Calculated properties

TaZrC [P2/m] was studied in PET-MAD-S 1.6 (machine-learned potential), where its energy of mixing from Zr2C and Ta2C in the P-3m1 structure equals 32.92 meV/atom.